First-principles data

## amorphous TiO₂ surface with an OH density of 4.1 nm⁻², MoO2Cl2 adsorbed on a full inhibitor layer of bis(dimethylamino)dimethylsilane (bound by SiMe2(NMe2)2 + H* → SiC4H12N* + C2H7N; 2.0 per nm²), supercell area of 1.46 nm²
r²SCAN+rVV10 results
remark: one patch of a glass that a learned potential made
nearest-neighbour distance from the molecule's O to surface Ti: 2.19 angstrom
nearest-neighbour distance from the molecule's Mo to surface O: 2.19 angstrom
Mo height of the precursor above the pristine layer's top heavy atom: -2.5 angstrom
net QTAIM (Bader) charge of the adsorbed species: -0.11 e